Computed values

Cu2AlGa3O8 [R-3m]
functional: DFT-r2SCAN
theoretical energy band gap: 0.00 eV

Ag1 Cu1 Ge1 S3 Se1 Sr1 [P1], at p = 2 GPa
functional: DFT-PBEsol
atomic volume: 20.4 Å³/atom